diamond cubic Si (Fd-3m), Al on Si's site next to Au on Si's site, charge -1, spin 1/2, about Cs symmetry, nucleus: Si with 3 Si at 2.32 to 2.36 Å and 1 Au at 2.36 Å, 4.11 Å from the atom with the most spin / DD-PBE0 on HSE06 geometries / spin density integrated over the atom's Voronoi cell: 0.008 electrons